(101) surface of α-cristobalite SiO2 with a single-silanol density of 4.9 nm⁻², etch step (*O)SiF3 + H2S(g) → *OH + SiF3(SH)(g) (H2S breaking the last Si-O back bond; once the site has reacted with 2 HF), 1.63 nm² cell by HSE06-D3(BJ)//r²SCAN+rVV10 with a CCSD(T) cluster correction (remark: r2SCAN+rVV10 missed its lab check on barriers) -> E_act (adsorbed reactants → TS) 2.22 eV, transition-state energy relative to the separated reactants 1.74 eV, backward barrier from the surface-bound products 1.36 eV